* 4H-SiC in P63mc, complex of a substitutional Al impurity at the Si site and a native C interstitial, 4H polytype, charge -1, Cs symmetry, atom: the defect's C, with 1 C, 2 Si and 1 Al as neighbours: r2SCAN meta-GGA on-site force constant along the stiffest axis (all other atoms fixed) 64.1 eV/Å², intermediate principal value of the onsite force-constant tensor Φii (all other atoms clamped) 21.3 eV/Å², smallest eigenvalue of the on-site force-constant matrix with all other atoms held fixed 12.7 eV/Å²
* polar orthorhombic (Pca21) ZrO2, (111) film at +2% biaxial strain, uniform polarization reversal through the tetragonal structure: HSE06 on r²SCAN+rVV10 geometries calculated band gap (at the transition state) 5.75 eV
* clean Ru(0001), C atom (bonded to 3 H and Al, and to Ru of the surface; one of 2 alike) of intact adsorbed AlHMe2, adsorbed at an areal density of 0.99/nm²: RPBE ΔSCF on r²SCAN+rVV10 geometries (remark: its lab check passed, but had no case like this; at best metastable, as a reacted form is lower) Fermi-referenced C 1s XPS binding energy calibrated to a single measured peak 283.39 eV
* gas-phase dissociative electron attachment e⁻ + CuCp(CNMe) → CuCp + CNMe⁻ (as loosely held pieces), CNMe: methyl isocyanide: r²SCAN-D4//ωB97X-D3(BJ) (remark: not checked against measurements) thermochemical threshold at 0 K 2.80 eV
* the reaction HCHO* → HCO* + H* on Ir(111) precovered with 3.9 CH per nm², 1.03 nm² cell: RPBE//rev-vdW-DF2 (remark: not checked against measurements) energy of reaction with all species adsorbed separately -0.56 eV
* Cu in Fm-3m, in uniaxial strain normal to (110), lateral lattice held: r2SCAN meta-GGA (remark: past the first instability in r2SCAN) spacing of the Cu-Cu neighbours stretched most by the load at 51% strain in tension 3.815 Å, spacing of the Cu-Cu neighbours stretched most by the load at 54% strain in tension 3.891 Å, spacing of the Cu-Cu neighbours stretched most by the load at 57% strain in tension 3.967 Å, spacing of the Cu-Cu neighbours stretched most by the load at 60% strain in tension 4.043 Å, spacing of the Cu-Cu neighbours stretched most by the load at 63% strain in tension 4.119 Å
* isolated Al atom on suspended defect-free graphene, strained 6% biaxially in tension: rev-vdW-DF2 on r²SCAN+rVV10 geometries (remark: not checked against measurements) permeation barrier across the sheet, referenced to the landing site 6.15 eV
* Mo(110) surface with a 1/2 ML (2×1) oxygen overlayer in threefold sites, C atom (in C2H6N; bonded to 3 H and N; C-N 1.47 Å) of reacted Ta(NMe2)5 (split into C8H24N4Ta (on Mo and O) and C2H6N (on Mo)), adsorbed at an areal density of 0.89/nm²: PBEsol ΔSCF on r²SCAN+rVV10 geometries (remark: its lab check passed, but had no case like this; other products may be lower) Fermi-referenced C 1s XPS binding energy calibrated to a single measured peak 285.18 eV
* V_O in amorphous In-Zn-O (In:Zn = 1:3 at. ratio): HSE06 (relaxed in HSE06) (remark: a learned potential made the glass; probably too shallow; leaves out levels buried in the valence band; some of its traps are shallow in r2SCAN, and may ionise in a larger cell) σ_sites of the occupied KS defect level, charge 0 0.25 eV
* the aqueous cleavage of the Si-N bond of SiH3-NHSiH3 (a cluster model of hydrogen-rich nitride or polysilazane) by acid hydrolysis with H3O⁺, 3 further explicit waters, etchant at 1 mol/L, associative path: LC-ωPBE-D3(BJ)/SMD//B3LYP-D4 (remark: this method missed its lab check; rough, as its top isn't a saddle; ωB97M-V's Si-N barriers are far below those from measured etch rates) Gibbs free energy barrier at 25 °C (largest rise from the reactants or any preceding minimum) 38.0 kJ/mol, base-10 logarithm of the per-bond Eyring rate in s⁻¹ at 25 °C and an etchant concentration of 1 mol L⁻¹ 6.1
* gas-phase reaction SiH3(OEt) → SiH4 + MeCHO: PBE0-D3(BJ) (remark: not checked against measurements) one-step enthalpic barrier at 298 K 278.4 kJ/mol, single-step entropy of the transition state relative to the reactants at 298 K and 1 bar -5 J/(mol K)
* Cl on As's site in free-standing monolayer arsenene (buckled honeycomb): dielectric-dependent range-separated hybrid r²SCAN thermodynamically stable charge state with the Fermi level at mid-gap 0.00 e, q_max (stable charge states) 1 e, lower limit of the stable charge-state range -1 e
* RuSi in Pm-3m, randomly placed Ru vacancies, c = 6.1/100 per lattice site, or 12% relative to Ru sites only: DFT (PBEsol) typical Ru–Ru nearest-neighbor distance 2.88 Å, typical nearest-neighbor distance from Ru to Si 2.47 Å, typical Si–Si nearest-neighbor distance 2.78 Å
* α-cristobalite SiO2(101) with 4.9 single silanols per nm², C atom (in C3H7Cl2Si; bonded to 3 H and C) of the adsorbed product of the step O-H* + Si(nPr)Cl3 → O-Si(nPr)Cl2* + HCl, coverage 0.61 per nm²: HSE06 ΔSCF on r²SCAN+rVV10 geometries (remark: its lab check passed, but had no case like this; the product may have lower forms) C 1s XPS binding energy referred to the vacuum level of the surface before adsorption and calibrated to a single measured peak 290.16 eV
* monoclinic Ga2O3, substitutional Ca impurity at the Ga site, charge -1, on the Ga site with 6 O at 1.94 to 2.07 Å, atom: Ga with 6 O at 1.89 to 2.07 Å, 3.1 Å from the defect: r2SCAN meta-GGA net Bader charge on Ga in the ground state 1.99 e, defect-induced change in the Bader charge on gallium -0.01 e
* amorphous InGaZnO4, O atom (bonded to 1 Ga and 2 Zn; 2.77 Å from the defect) at an O vacancy (charge +2; the missing O was bonded to 2 Ga and 1 Zn; nearest metals Ga at 2.1 Å, Zn at 2.2 Å, Ga at 2.6 Å, Zn at 3.0 Å and In at 3.2 Å): LAK on r²SCAN geometries (remark: such values missed their lab check; a learned potential made the glass) ¹⁷O quadrupolar coupling constant C_Q 5.08 MHz